DFT-HSE06 run on zinc-blende GaAs (F-43m), Mo on Ga's site, net spin 2 μB at charge +1 and 1 μB at charge 0 (remark: the spin is unsure) finished: total mass-weighted distortion ΔQ (+1/0) = 1.10 amu^½ Å, maximum atomic displacement between charge states +1 and 0 = 0.04 Å
DFT-r2SCAN run on Ru (No. 194), brittle cleavage along a (0001) sheet of Au solutes occupying Ru lattice sites, 3.95 Au per nm² or 1 per 4 primitive cells of the plane, neutral cell, cut between atomic planes 2.13 Å apart (remark: this method missed its lab check) finished: segregation energy per Au atom from the bulk to the relaxed fracture surface (negative for an embrittler) = -1.73 eV, relative shift of the relaxed separation work from the pure-crystal value = -19.1 %
DFT-r2SCAN run on B2Zr (No. 191), palladium on the zirconium site, rich limits set by the pure elements or spontaneous vacancies, ignoring other compounds (remark: not checked against measurements; may not be converged with the cell's size) finished: Pd impurity formation energy in the Zr-rich limit, referenced to bulk Pd = 5.08 eV, Pd impurity formation energy in the B-rich limit, referenced to bulk Pd = 1.88 eV
HSE06 on r²SCAN geometries run on amorphous ternary oxide containing indium and gallium in a mole ratio of 3 to 1, O atom (bonded to 3 In; to 3 In and 1 Ga without the defect; 2.46 Å from the defect) at an O vacancy (charge +2; the missing O was bonded to 4 In; nearest metals In at 2.5 Å, In at 2.6 Å, In at 2.7 Å, In at 2.8 Å and Ga at 2.9 Å) (remark: such values missed their lab check; a learned potential made the glass) finished: ¹⁷O NMR quadrupolar coupling parameter C_Q = 5.77 MHz
r²SCAN with semicore states run on non-crystalline In–Ga–Zn oxide with [In]:[Ga]:[Zn] = 5:1:3, O atom (bonded to 2 In and 2 Zn at 1.93 to 2.15 Å), defect-free, quenched sample 5 (remark: such values missed their lab check; a learned potential made the glass) finished: ¹⁷O NMR quadrupolar coupling parameter C_Q = 2.93 MHz
rev-vdW-DF2 run on BH2 adsorbed on F-precovered Rh(111) with 11.9 F atoms per nm², 1.01 nm² cell (remark: this method missed its lab check on clean surfaces) finished: formation energy w.r.t. BH3(g) + H2(g) = -1.07 eV, ΔΔE_ads vs. clean surface (positive = weaker binding) = 1.22 eV
binary-encounter-Bethe (BEB) theory on G0W0 levels//ωB97X-D3(BJ) run on gaseous HfF3Cl, name: chlorotrifluorohafnium (remark: not checked against measurements) finished: maximum total EI cross section = 10.1 Å², peak position of the electron-impact ionization cross section = 96 eV
DFT-r2SCAN run on amorphous In-Zn oxide (In:Zn = 1:5), Zn atom (bonded to 4 O; to 5 O without the defect; 2.17 Å from the defect) at an O vacancy (charge 0; the missing O was bonded to 1 In and 3 Zn; nearest metals In at 2.1 Å, Zn at 2.2 Å, Zn at 2.5 Å, Zn at 2.7 Å and Zn at 3.1 Å) (remark: such values missed their lab check; a learned potential made the glass; it may ionize in a larger cell) finished: zinc-67 quadrupolar coupling C_Q = -17.6 MHz, η (EFG) = 0.60
r²SCAN molecular dynamics run on α-quartz SiO2(0001) with 9.7 geminal silanols per nm², after 9.7 exchanges per nm² of OH for F, one impact of a neutral 50 eV Ar atom, incident along the normal, on a line that passes 1.19 Å from F 1.3 Å above the top and 1.39 Å from Si at the top, slab at 0 K, depths below the host's highest atom, negative above it (remark: one trajectory, not a mean) finished: kinetic energy of the projectile at t = 28.3 fs = 29.60 eV, kinetic energy of the projectile at t = 34.3 fs = 17.03 eV, kinetic energy of the projectile at t = 39 fs = 6.97 eV, kinetic energy of the projectile at t = 81.8 fs = 0.14 eV, kinetic energy of the projectile at t = 204.6 fs = 0.21 eV, kinetic energy of the projectile at t = 322.2 fs = 1.80 eV
r²SCAN on HSE06 geometries run on monoclinic O2Zr (No. 14), calcium–hydrogen defect pair (Ca_Zr–H_i), charge 0, spin 1/2, about C1 symmetry, nucleus: Zr with 7 O at 2.07 to 2.23 Å, 3.56 Å from the atom with the most spin, mean of 2 alike (remark: this charge is never the stable one; the isotropic part lacks core polarization; in a test radical the isotropic part was over 25% off the all-electron value) finished: axial hyperfine parameter b of ⁹¹Zr (defined by A∥ = a + 2b) = -0.58 MHz
rev-vdW-DF2//r²SCAN+rVV10 run on CuCl(110) slab, ligand transfer Cl* + HI → I* + HCl, which hands I to a top Cu atom (originally bonded to 3 Cl), 1.60 nm² cell (remark: r2SCAN+rVV10 missed its lab check on barriers; a lower path may exist; includes a rearrangement after desorption; the whole slab distorted, so it may not be the real surface) finished: effective activation energy Ea,eff (largest uphill climb from any state to a later one, desorption included) = 0.22 eV
r²SCAN+rVV10 run on w-AlN(0001) capacitor (Ni(001) electrodes, shorted, V = 0), 8 cation planes thick, fcc Ni strained to fit the film, abrupt single-domain model, at the interface that the polarization points away from (remark: not checked against measurements; the electrode is strained by up to 5.8%) finished: distance between the film's outermost cation plane and the first electrode plane = 2.41 Å, first-layer buckling of the electrode = 0.43 Å, areal charge density σ of the nearer electrode half from Bader analysis = 3.23 e/nm², mean magnetic moment in the electrode's first plane = 0.75 μB, ⟨q_Bader⟩ of the film's outermost N atoms = -2.10 e, maximum N–cation rumpling at the film's termination (positive for N outward) = 0.69 Å
DFT-r2SCAN run on CW (No. 187), beryllium diffusing by the vacancy mechanism, on W's site, paired with a vacancy of W (remark: not checked against measurements; activation energies built on it missed their lab check) finished: migration barrier within the (001) plane = 3.37 eV, upper bound on the barrier to 3D long-range migration, Em = 4.26 eV, maximum saddle-point energy of the dopant-moving jumps, with the lowest dopant–vacancy pair as zero = 0.68 eV
DD-PBE0 on HSE06 geometries run on GaN, cadmium–germanium defect pair (Cd_Ga–Ge_Ga), charge +1, spin 1/2, about C1 symmetry, nucleus: Ga with 4 N at 1.93 to 1.95 Å, 1.95 Å from the atom with the most spin, the lower in isotropic coupling's size of 2 such (remark: the isotropic part lacks core polarization) finished: ⁶⁹Ga isotropic hyperfine coupling = -78.5 MHz, ⁶⁹Ga anisotropic hyperfine parameter b (A∥ = a + 2b) = 1.59 MHz
PBE0-D3(BJ)//ωB97X-D3(BJ) run on the gas-phase ligand exchange NiH(tmeda)Cl + BH3 → NiH2(tmeda) + BH2Cl, tmeda: tetramethylethylenediamine (remark: not checked against measurements; the saddle lies below the separated products; a ground state's spin is unsure) finished: ΔH‡(298 K) relative to separated reactants on the singlet surface = 8.9 kJ/mol
DFT-HSE06 run on bixbyite In2O3 (No. 206), molybdenum–fluorine defect pair (Mo_In–F_i), in its lowest form at each charge (remark: the supercell may bias an open shell's anisotropy; not checked against measurements) finished: formation energy change ΔE_form of the defect in charge state 0 for a -1.5% hydrostatic change in cell volume = 23 meV, change in defect formation energy at -2% biaxial strain in the (001) plane, most favorable orientation, charge state 0 = 37 meV, change in defect formation energy at -1% strain under uniaxial stress along [110] for charge state 0, most favorable orientation = -16 meV, change in defect formation energy at +1% strain under uniaxial stress along [110] for charge state 0, most favorable orientation = -24 meV
RPBE//rev-vdW-DF2 run on the reaction 21/2 ZrSi2(s) + ZrCp2Cl2(g) → 11 ZrSi(s) + 10 SiC(s) + 1/2 ZrCl4(g) + 5 H2(g) (remark: this method missed its lab check, putting depositions too far uphill) finished: reaction energy (electronic) = -2.03 eV, reaction free energy at 200 °C with each gas at 1 bar = -4.90 eV, reaction free energy at 300 °C with each gas at 1 bar = -5.27 eV, reaction free energy at 400 °C with each gas at 1 bar = -5.64 eV
DFT-r2SCAN run on amorphous ternary oxide containing gallium and zinc in a mole ratio of 1 to 1, O atom (bonded to 1 Ga and 3 Zn; 3.44 Å from the defect) at interstitial H (charge +1; as a hydroxyl; nearest metals Zn at 2.4 Å, Zn at 2.4 Å, Zn at 2.6 Å, Ga at 2.7 Å and Zn at 2.7 Å) (remark: not checked against measurements; a learned potential made the glass; includes a lasting rearrangement of the glass; without the cell's charged background, about 0.2 eV higher per unit of positive charge; with the core hole its sign may differ) finished: O 1s BE shift (initial state only) vs. mean O BE of the defect-free film = 0.55 eV, O 1s binding energy shift in the initial-state approximation, relative to the same atom without the defect = -0.10 eV
optB88-vdW//rev-vdW-DF2 run on surface reaction SiHCl3* → SiCl3* + H* on CsCl-type RuSi (110), Ru/Si-terminated, carrying 14.4 Si per nm² beforehand, 0.97 nm² cell (remark: the same calculation in rev-vdW-DF2 missed its lab check on clean surfaces' barriers; the clean surface's value is doubtful; it binds differently on the clean surface) finished: transition-state destabilisation relative to the clean surface, both energies referenced to the gas (positive = less stable) = 0.70 eV
DFT-HSE06 run on interstitial H near the interface of SiO2 on Ge(001), 4.2 Å into the Ge from interface 2, bonded to 2 Ge at charge +1, bonded to 1 Ge at charge -1 (remark: one site in one model; its depth differs with its charge; this method missed its lab check) finished: defect level (0/-1) above EV of a-SiO2 = 4.16 eV, energy from the 0/-1 transition level up to the amorphous SiO2 CBM = 3.31 eV
DFT-r2SCAN run on Al3Ni2 (No. 164), osmium on the nickel site, rich limits set by the pure elements or spontaneous vacancies, ignoring other compounds (remark: not checked against measurements) finished: Os impurity formation energy in the Ni-rich limit, referenced to bulk Os = 0.97 eV, Os impurity formation energy in the Al-rich limit, referenced to bulk Os = -0.62 eV
DFT-HSE06 run on α-Al2O3, carbon–fluorine defect pair (C_O–F_O), charge +1, spin 1, about C1 symmetry, nucleus: Al with 5 O at 1.82 to 2.09 Å and 1 C at 2.10 Å, 2.1 Å from the atom with the most spin (remark: the ground state is unsure; the sign means little, as η is near 1) finished: quadrupole coupling constant CQ(²⁷Al) = -4.84 MHz, quadrupole asymmetry parameter = 0.94
rev-vdW-DF2 + harmonic transition-state theory run on outdiffusion of nitrogen at the NiAl(100) surface with Al termination, 1.5 N atoms/nm², from its most stable site up to 2.15 Å deep to that on the surface (remark: not checked against measurements) finished: base-10 logarithm of the rate constant in s⁻¹ at 200 °C = 10.8, base-10 logarithm of the rate constant in s⁻¹ at 300 °C = 11.2, base-10 logarithm of the rate constant in s⁻¹ at 400 °C = 11.5
PBEsol ΔSCF on r²SCAN geometries run on bixbyite O3Y2, germanium–oxygen defect pair (Ge_Y–O_i), charge +1, on the Y site with 6 O at 2.25 to 2.33 Å, atom: Y with 7 O at 2.18 to 2.69 Å, 2.7 Å from the defect (remark: such values missed their lab check, which had only other elements) finished: ΔEB(Y 3d) relative to the same site in the perfect lattice = 0.26 eV, Y 3d core-level binding energy shift relative to the average over Y sites in the perfect crystal = 0.24 eV